Crystal & Symmetry & System & Method & Remark & Result \\
\hline
quartz (silicon(IV) oxide) & P3221 & Ge_{Si}-Na_{i} complex, total spin moment of 0 μB in the +1 charge state and 1 μB in the 0 charge state, with a metastable structure in the +1 charge state & DFT-HSE06 & one charge is never the lowest (negative U) & transition level above valence band (+1/0) 5.74 eV; transition level below conduction band (+1/0) 2.08 eV \\
gaseous Hf(SH)4 & - & name: tetrakis(sulfanyl)hafnium & binary-encounter-Bethe (BEB) theory on G0W0 levels//ωB97X-D3(BJ) & not checked against measurements & peak total electron-impact ionization cross section 21.5 Å²; electron energy at the peak of the ionization cross section 61 eV \\
bare Co(0001) surface & - & reaction WCl5 → WCl4* + Cl* (dissociative adsorption), 0.84 nm² supercell & RPBE//r2SCAN+rVV10 & r2SCAN+rVV10 missed its lab check on barriers & transition-state energy (relative to the separated reactants) -1.47 eV \\
OH-terminated monoclinic ZrO2(-111) (4.5 bridging OH nm⁻²) & - & band of the Hf-Cl stretch of Cl bonded to Hf (one mode per cell) at the reacting site before the step O-HfCl3* + H2O → O-HfCl2(OH)* + HCl (earlier: HfCl4 binds at O-H and loses Cl as HCl), 1.3 nm² surface cell & rev-vdW-DF2 & not checked against measurements; less sure, as it couples to atoms that were held & infrared intensity (per cell, field normal to the surface) 11 km/mol \\
InF3(01-12) & - & ligand transfer F* + Si(CH3)3(NMe2) → NMe2* + SiF(CH3)3, which hands NMe2 to a top In atom (originally bonded to 6 F), 1.17 nm² cell & rev-vdW-DF2//r2SCAN+rVV10 & r2SCAN+rVV10 missed its lab check on barriers; a lower path may exist & activation barrier (from the adsorbed state) 0.81 eV; transition-state energy (relative to the separated reactants) -0.09 eV; reverse barrier (from the adsorbed products) 0.61 eV \\
decomposition of surface-bound CH2OH to surface-bound CHOH and hydrogen adatom on Ir(100) & - & - & rev-vdW-DF2 & the saddle is mainly another motion than the bond's breaking & C-H distance in the transition state (breaking bond) 1.15 Å; magnitude of the transition state's imaginary frequency (rigid slab) 128 cm-1; net Bader charge on the adsorbate in the transition state 0.00 e; zero-point correction to the forward barrier -0.08 eV \\
adsorbed ClF3 on rutile SnO2(110) after fluorination to 4.7 terminal plus 4.7 bridging F per nm² & - & molecularly adsorbed at 0.78 per nm² & r2SCAN+rVV10 & not checked against measurements; depends on the slab's thickness & adsorption energy (negative if bound) -0.53 eV \\
OsAl & Pm-3m & Ta in solid solution, Δμi ≤ 0 and vacancy E_f ≥ 0 as the only bounds on the rich limits, no limits from other compounds & optB86b-vdW on r2SCAN geometries & the same calculation in r2SCAN missed its lab check & equilibrium activation energy of diffusion by Al vacancies, from its most stable site (Os-rich) 6.99 eV; equilibrium activation energy of diffusion by Al vacancies, from its most stable site (Al-rich) 7.72 eV \\
amorphous In-Ga oxide (In:Ga = 1:1) & - & O atom (bonded to 1 In and 2 Ga; 2.77 Å from the defect) at an O vacancy with one H 3.7 Å away (charge -1; as H on metal; the missing O was bonded to 1 In and 2 Ga; the metals nearest to the vacant site are In at 1.5 Å, In at 2.0 Å, In at 2.4 Å, In at 3.3 Å and Ga at 3.3 Å) & LAK on r2SCAN geometries & such values missed their lab check; a learned potential made the glass; it may ionize in a larger cell; metals trap two of the electrons, and in HSE06 such forms are almost never as stable as charge +1 & quadrupole coupling C_Q of ¹⁷O 3.41 MHz \\
SiH2(OCH3)2(g) + SiH4(g) → 2 SiH3OCH3(g) & - & - & ωB97X-D3(BJ) & - & transition-state entropy at 298 K and 1 bar (relative to the separated reactants, singlet path) -155.2 J/(mol K); zero-point contribution to the transition-state enthalpy (relative to the separated reactants, singlet path) 9.8 kJ/mol \\
monoclinic gallium sesquioxide & - & Be_{Ga}-S_{O} complex, charge 0, spin 1/2, on the Ga site with 4 O at a mean 1.84 Å and the O site with 3 Ga at a mean 1.91 Å, about Cs symmetry, nucleus: Be with 3 O at 1.61 to 1.62 Å and 1 S at 2.17 Å, part of the defect, 2.17 Å from the atom with the most spin & DFT-HSE06 & this charge is never the stable one & net p spin on the atom (in its PAW sphere) -0.001 electrons \\
diffusion of the Ni vacancy along the Σ5 (310)[001] symmetric tilt grain boundary in fluorite NiSi2 & - & - & RPBE & not checked against measurements & migration barrier (along [001]) 1.40 eV; migration barrier (along [1-30]) 2.35 eV; migration barrier in the easiest direction minus the bulk's -0.45 eV; migration barrier in the easiest direction minus the bulk's, plus the segregation energy -1.30 eV \\
gas-phase protolysis Pt(acac)2 + CH3CH(CH3)OH → Pt(CH3CH(CH3)O)(acac) + Hacac & - & Hacac: acetylacetone (enol), acac: acetylacetonate & transition-state theory with Eckart tunneling on ωB97M-V//ωB97X-D3(BJ) & this method missed its lab check on rates & log10 of the rate constant in cm³ molecule⁻¹ s⁻¹ (100 °C, high-pressure limit) -30.5; log10 of the rate constant in cm³ molecule⁻¹ s⁻¹ (200 °C, high-pressure limit) -26.1; log10 of the rate constant in cm³ molecule⁻¹ s⁻¹ (300 °C, high-pressure limit) -24.0; log10 of the rate constant in cm³ molecule⁻¹ s⁻¹ (400 °C, high-pressure limit) -22.7 \\
extra carbon atom in an interstitial position near the SiO2/SiC(1-100) boundary (4H polytype) & - & 1.0 Å into the amorphous SiO2 from interface 2, bonded to 1 C + 1 O at charge +2, bonded to 1 C + 1 O + 1 Si at charge -2 & DFT-HSE06 & one site in one model; one charge is only metastable; includes a wider rearrangement of the stack; the defect moves or rebonds away from this site; not converged with the cell's size; this method missed its lab check; includes rebonding & vertical level above valence band of 4H-SiC (charge -1 to 0) 1.92 eV; relaxation energy after the vertical transition (charge -1 to 0) 2.05 eV; mass-weighted displacement ΔQ between the charge states (0/-1) 12.4 amu^½ Å \\
gaseous Ir(iPr-amd)(C2H4) & - & name: (N,N'-diisopropylacetamidinato)(ethylene)iridium & G0W0@ωB97X-D3(BJ)//ωB97X-D3(BJ) & not checked against measurements & binding energy of occupied level 19 (counted from the highest, with levels of like energy grouped) 16.8 eV; binding energy of occupied level 20 (counted from the highest, with levels of like energy grouped) 17.5 eV; binding energy of occupied level 21 (counted from the highest, with levels of like energy grouped) 18.7 eV; binding energy of occupied level 22 (counted from the highest, with levels of like energy grouped) 18.8 eV; binding energy of occupied level 23 (counted from the highest, with levels of like energy grouped) 20.2 eV; binding energy of occupied level 24 (counted from the highest, with levels of like energy grouped) 22.3 eV \\
an As dangling bond (backed by one As, one Ga and one In) with added SH near the interface of Al2O3 on As-terminated In0.5Ga0.5As(001) & - & 1.3 Å into the In0.5Ga0.5As from interface 2, the lower As-terminated (001) face of In0.5Ga0.5As against Al2O3 & TASK & one site in one model; shallow levels aren't counted; a lower structure may be missing; the passivant also bonds to other atoms; the passivant doesn't stay bonded at the defect; the defect moves or rebonds away from this site; a nearby site is lower; a lower state of another sort isn't counted; its depth differs with its charge & stable charge with the Fermi level at the VBM of In0.5Ga0.5As 0.00 e; stable charge with the Fermi level at the CBM of In0.5Ga0.5As -2 e \\